Computed values

HSE06 gives rhombohedral Mg2HfGeO6 (R3, #146) (ordered, space group R3, 23% unlike pairs) an energy measured from that of the R3 ordering with an unlike-pair fraction of 46% of 68.27 meV per atom.